Computed values

HgZnSnSe3S (P1) was studied in HSE06 (remark: doubtful: it includes the strain energy of another functional's geometry), where its energy of mixing from HgZnSnS4 and HgZnSnSe4 in the I-4 structure equals 2.058 meV/atom.